{"compound": "NpPt(110) surface", "space_group": "Cmcm", "system": "Np-terminated, with Pt beneath", "method": "r2SCAN meta-GGA", "surface relaxation Δz of the outer Np atoms (relative to the slab center, outward positive) [angstrom]": -0.14}
{"compound": "Ba4Ru3O10", "space_group": "Cmce", "system": "(010) surface, ending in O over Ba and RuO", "method": "r2SCAN meta-GGA", "surface relaxation Δz of the outer O atoms (relative to the slab center, outward positive) [angstrom]": -0.01}
{"compound": "Ba3Ru2O9(11-20) surface", "space_group": "R-3c", "system": "Ba3O2-terminated, with O beneath", "method": "r2SCAN meta-GGA", "surface relaxation Δz of the outer O atoms (relative to the slab center, outward positive) [angstrom]": -0.01, "surface relaxation Δz of the outer Ba atoms (relative to the slab center, outward positive) [angstrom]": -0.27}
{"compound": "C14H10Li2O6", "space_group": "P21/c", "system": "(001) surface, ending in H over H, H and O", "method": "r2SCAN+rVV10", "surface relaxation Δz of the outer H atoms (relative to the slab center, outward positive) [angstrom]": -0.03}